Computed values

Task: estimate the r2SCAN+rVV10 result for the reaction Y-O + NH3 → Y-NH2 + H-O of one molecule with one Y-O bond in amorphous Y2O3 network (at one 2.12 Å bond picked for a low transition state, with the attacked Y bonded to 5 O, and the leaving O to 4 Y at angles of 96°, 98° and 160° to the bond, at the transition state) (remark: a learned potential made the glass; other bonds change too; the attacked bond doesn't fully break).
Answer: net atomic charge on the attacked Y (Bader) 2.20 e, QTAIM charge of the leaving O atom -1.40 e, net atomic charge of the molecule's N from Bader analysis -1.52 e and AIM charge on the hydrogen atom being transferred 0.51 e